formula  symmetry  case  functional  remark  result
rhombohedral BaBiO3  -  manganese substitutional on bismuth (site 2 of 2), on 1 of 6 sublattice sites  r²SCAN  doubtful: the moment doesn't fit the electron count, so bands are partly filled on this k-mesh  cell spin magnetic moment 3.075 μB; highest spin moment of any atom 2.808 μB
La2Pt3SnSi4  C222  gallium substitutional on silicon (site 2 of 3), on 1 of 12 sublattice sites  AM05  doubtful: it includes the strain energy of another functional's geometry  ΔE_sub 0.43 eV
In5AlNP5  Cm  neutral phosphorus-site vacancy (site 3 of 5), 24-atom cell, chemical potentials of the pure elements  r²SCAN  -  energy of formation 2.71 eV
Ba5Bi2P  P-1  neutral barium-site vacancy (13-fold site), 32-atom cell, chemical potentials of the pure elements  r²SCAN  -  energy of formation 0.47 eV
La3InO6  Cmc21  cadmium substitutional on indium, on 1 of 4 sublattice sites  DD-PBE0  -  calculated HOMO-LUMO energy gap ΔEHL 2.636 eV; cell spin magnetic moment 1 μB; highest spin moment of any atom 0.626 μB
LiCa3SbO6  R-3c  zinc substitutional on calcium, on 1 of 12 sublattice sites  PBEsol+D3  doubtful: it includes the strain energy of another functional's geometry  ΔE_sub 4.55 eV
LaScNiS3  P21/m  (010) surface, 7.5 Å film  HLE16  doubtful: the gap is so narrow that the bands may be crossed or inverted  calculated band gap 0.08 eV
La2YSn  P4/mmm  -  optB88-vdW  -  density of states within about 0.4 eV of the Fermi energy 1.177 states/eV per atom
LaSc2Ga2  I4/mmm  (100) surface, 6.6 Å film  r2SCAN+SOC  -  WF 3.21 eV
La3Ni2N3P2  I4/mmm  -  SevenNet-0 (machine-learned potential)  -  elastic tensor component C44 58.32 GPa; Poisson's ratio (Hill) 0.347; polycrystalline longitudinal sound velocity 5.598 km s⁻¹; aggregate shear-wave velocity VS 2.711 km s⁻¹; elastic Debye temperature θD 365.6 K
ordered In0.2Al0.8N(100) slab  I-4  film 10.6 angstroms in thickness  HSE06  -  avg. NN distance rNN 1.881 angstrom; slab thickness between the outermost nuclei 10.08 angstrom; shortest interatomic distance 1.813 angstrom
BaAg2(11-20) slab  P6/mmm  film 14.4 angstroms in thickness  HSE06  doubtful: it includes the strain energy of another functional's geometry  surface energy σ 0.57 J/m2
stannite BeCu2SnS4  -  -  HSE06  -  calculated maximum bandgap in the neighbourhood of the Fermi energy 1.303 eV; calculated HOMO-LUMO energy gap ΔEHL 1.303 eV
Mg3RuZn8  P3m1  neutral magnesium-site vacancy (next to 4 Mg and 12 Zn), 36-atom cell, chemical potentials of the pure elements  r²SCAN  -  energy of formation 1.38 eV
Mn3Fe6SiGe2  Immm  -  PET-OMat-S (machine-learned potential)  -  ΔHf -0.21 eV atom⁻¹
Sr2FeNbO6  P21/c  (010) surface, 8.3 Å film  PBEsol  not the ground state  net spin moment 0.37 μ_B/atom
SrAu2SiSe4  I222  (010) surface, 15.4 Å film  HSE06  -  ionisation energy 5.87 eV
NiAgAl3  R3m  -  HSE12s  -  calculated band gap 0.00 eV
Fr2PoCl4Br2(101) slab  I4/mmm  film 12.4 angstroms in thickness  PBEsol  -  surface energy σ 0.06 J/m2
SrCaMgPSb  Cmc21  -  SCAN  -  calculated band gap 1.18 eV
GaAl4B3P8  Cm  neutral phosphorus-site vacancy (site 5 of 6), 32-atom cell, chemical potentials of the pure elements  MS-B86bl  doubtful: it includes the strain energy of another functional's geometry  energy of formation 2.20 eV
Mg6InGa5  C2/m  neutral gallium-site vacancy (site 3 of 3), 24-atom cell, chemical potentials of the pure elements  PET-OMat-S (machine-learned potential)  -  energy of formation 0.60 eV
Mg3Y3PtSi2  P31m  Zn substituting for Si, 1 in 12  HSE06  -  ΔE_sub 1.65 eV
TaMo  I4/mmm  zirconium substitutional on tantalum (8-fold site), on 1 of 16 sublattice sites  r²SCAN  -  density of states within about 0.4 eV of the Fermi energy 0.678 states/eV per atom
Ba2SrMg2As4  C2/m  -  r²SCAN  -  energy relative to the composition-weighted average of Ba3Mg2As4 and Sr3Mg2As4 in their C2/m forms -13.01 meV per atom
ordered In0.75Al0.25As  I-42m  sulfur substitutional on arsenic, on 1 of 16 sublattice sites  r2SCAN+D3(BJ)-ATM  -  ΔE_sub 0.10 eV
HfZrCoNi  Amm2  (110) surface, 6.3 Å film  HSE06  -  calculated band gap 0.00 eV
BaZn2Al  R-3m  -  r²SCAN  -  average volume per atom 25.1 Å3/atom
YbBr2(010) slab  Pnnm  film 6.8 angstroms in thickness  r²SCAN  4f levels left out  conduction band minimum below the vacuum level 2.46 eV
Ba2MgBiO6  Fm-3m  -  MVS  -  density of states within about 0.4 eV of the Fermi energy 0.697 states/eV per atom
TaMoReS6  -  neutral sulfur-site vacancy (next to 1 Re and 2 Ta) in a sheet, supercell of 27 atoms  HSEsol  -  ionisation energy 6.04 eV
K3BP2  C2/c  neutral boron-site vacancy, supercell of 24 atoms  SOGGA  -  cell spin magnetic moment 1 μB; highest spin moment of any atom 0.148 μB